Crystal  Space group  Case  Theory  Remark  Result
reaction ScCp3(g) + SiHCl3(g) + 5/2 H2(g) → ScSi(s) + 3 CpH(g) + 3 HCl(g)  -  -  RPBE//rev-vdW-DF2  this method missed its lab check, putting depositions too far uphill  electronic contribution to the reaction energy 2.95 eV; ΔrG at 200 °C, pi = 1 bar for every gas 1.72 eV; ΔrG at 300 °C, pi = 1 bar for every gas 1.45 eV; ΔrG at 400 °C, pi = 1 bar for every gas 1.18 eV
a 2-atom Re cluster on bare wurtzite ZnO(10-10)  -  lowest flat-lying form  r2SCAN+rVV10  -  d_min(Re-Re) in the cluster 2.16 Å; shortest adsorbate–O(surface) distance 2.05 Å; sum of the Bader charges of the cluster atoms 0.56 e; sum of the Hirshfeld spin moments of the cluster atoms 0.0 μB; E_adh, frozen free-cluster reference (positive = bound) 4.83 eV
clean Ge(001)-(2×1)  -  reaction GeH3C4H9(g) → GeH2C4H9* + H* (dissociative adsorption) at the two atoms of one dimer (bare Ge and bare Ge), 2.56 nm² simulation cell  RPBE//r2SCAN+rVV10  not checked against measurements  pre-reaction adsorption energy, negative when bound 0.19 eV; overall reaction energy, from the separated reactants to the product -0.76 eV
gas-phase reaction Ru(dmpd)2 + Si(NH2)4 → Ru(dmpd)(NH2) + Si(NH2)3(CH(C(CH2)(CH3))2)  -  second reactant: a molecular model of an amino group; surface modeled: silicon nitride; dmpd: 2,4-dimethylpentadienyl  transition-state theory with Eckart tunneling on r2SCAN-D4//ωB97X-D3(BJ)  not checked against measurements; another of the model's groups binds in the highest saddle, which may lie too low; a lower saddle may exist  log₁₀[k∞(100 °C)/(cm³ molec⁻¹ s⁻¹)] -42.7; log₁₀[k∞(200 °C)/(cm³ molec⁻¹ s⁻¹)] -37.1; log₁₀[k∞(300 °C)/(cm³ molec⁻¹ s⁻¹)] -33.5; log₁₀[k∞(400 °C)/(cm³ molec⁻¹ s⁻¹)] -30.9
ordered In0.25Al0.75P  P-43m, no. 215  Y on the Al site (Y_Al), ordered alloy  HSE06 hybrid DFT  -  d_min(Y–P), q = 0 2.66 Å; distance of the Y atom from the lattice site, charge 0 0.03 Å
diffusion of the pair of substitutional Sb and a vacancy on Si sites along the Σ11 (113)[1-10] symmetric tilt grain boundary in fluorite CoSi2  -  -  r2SCAN meta-GGA  not checked against measurements; a lower path may exist  barrier height for diffusive migration along [1-10] 2.66 eV; barrier height for diffusive migration along [33-2] 2.89 eV; migration barrier along the easiest direction, referenced to bulk 0.82 eV; migration barrier in the easiest direction minus the bulk's, plus the segregation energy -1.65 eV
BN  F-43m, no. 216  C on the B site adjacent to a B monovacancy (C_B–V_B), Cs-symmetric defect, net charge -1  HSE06 at r2SCAN's lattice  -  d_min(C–N) at the defect 1.402 Å
the reaction CH3C(O)2CHC(CH3)O* → CH3C(O)2CHC(CH2)O* + H* on Rh(100)  -  -  harmonic transition-state theory on RPBE//rev-vdW-DF2  -  log10(kf/s⁻¹) at 200 °C 10.1; log10(kf/s⁻¹) at 300 °C 10.5; log10(kf/s⁻¹) at 400 °C 10.8; 300 °C reverse rate constant per site at unit coverages, log10(k/s⁻¹) 6.9
AlN  -  Be on the Al site adjacent to Mg on the Al site (Be_Al–Mg_Al), charge -1, spin 1/2, about Cs symmetry, nucleus: N with 3 Al at 1.84 to 1.87 Å and 1 Mg at 2.01 Å, 3.38 Å from the atom with the most spin, mean of 2 alike  r2SCAN on HSE06 geometries  the sign means little, as η is near 1  CQ(¹⁴N) -0.48 MHz
Al  Fm-3m, no. 225  S bound to a monovacancy, S neighboring 9 Al, incl. vacancy formation, μ_S from S2(g)  RPBE on rescaled r2SCAN geometries  not checked against measurements  E_sol (no ZPE) 0.26 eV; ΔE_sol (with r2SCAN ZPE correction) 0.26 eV
amorphous Ga-Zn oxide (Ga:Zn = 1:1)  -  H atom (of a hydroxyl; nearest O at 0.970 and 2.42 Å; its O has Ga at 1.88 Å (which has 5 O), Zn at 2.12 Å (4 O)) at interstitial H (charge +1; as a hydroxyl; nearest metals Ga at 2.4 Å, Zn at 2.7 Å, Ga at 2.8 Å, Zn at 2.8 Å and Ga at 3.4 Å)  LAK on r2SCAN geometries  such values missed their lab check, which had only other elements; a learned potential made the glass  ²H C_Q 0.286 MHz; electric field gradient asymmetry parameter 0.06
amorphous indium-zinc oxide (1:5 In:Zn)  -  O atom (bonded to 2 In and 2 Zn at 1.98 to 2.16 Å), undefected host, quenched structure no. 6  r2SCAN meta-GGA  such values missed their lab check; a learned potential made the glass  NQCC C_Q for ¹⁷O 4.50 MHz; electric field gradient asymmetry parameter 0.60
amorphous indium-zinc oxide (5:1 In:Zn)  -  In atom (bonded to 6 O; to 5 O without the defect; 3.88 Å from the defect) at an O vacancy holding one H (charge +1; as H on metal; the missing O was bonded to 3 In and 1 Zn; nearest metals In at 1.8 Å, In at 2.0 Å, Zn at 2.2 Å, In at 2.4 Å and In at 3.4 Å)  LAK on r2SCAN geometries  such values missed their lab check, which had only other elements; a learned potential made the glass; includes a lasting rearrangement of the glass  ¹¹⁵In quadrupolar coupling constant C_Q -254 MHz
alpha-Al2O3  -  Ga on the Al site adjacent to a Cu interstitial defect (Ga_Al–Cu_i), charge 0, spin 1/2, about C3 symmetry, nucleus: Cu with 1 Ga at 2.10 Å, 6 O at 2.12 to 2.17 Å and 1 Al at 2.28 Å, part of the defect, 2.1 Å from the atom with the most spin  PBEsol on HSE06 geometries  transition-metal guests' couplings missed their lab check; this charge is never the stable one; much of the isotropic part may be the PAW potential's error; the orbital term is left out, and may be large  isotropic hyperfine coupling constant a_iso for ⁶³Cu 928 MHz
C on Si's site with added F near the interface of SiO2 on the polar faces of 4H-SiC  -  5.8 Å into the 4H-SiC from interface 1, the Si face, (0001), of 4H-SiC against SiO2  r2SCAN meta-GGA  one site in one model; includes a wider rearrangement of the stack; not checked against measurements  E_bind(F) w.r.t. F_i 7.3 Å into 4H-SiC, positive if bound, EF at VBM(4H-SiC) 2.05 eV
zinc-blende ZnS  F-43m, no. 216  H interstitial defect (H_i), spin-polarized, total moment 0 μB at charge state +1 and 1 μB at charge state 0  r2SCAN meta-GGA  one charge is never the lowest (negative U)  ΔQ in the one-dimensional configuration coordinate diagram (+1/0) 7.58 amu^½ Å; maximum atomic displacement between charge states +1 and 0 2.27 Å